Computed values

We ran r²SCAN on HfZrCu2Ga2 (space group #187) and found that its density of states within about 0.4 eV of the Fermi energy is 0.622 states/eV per atom.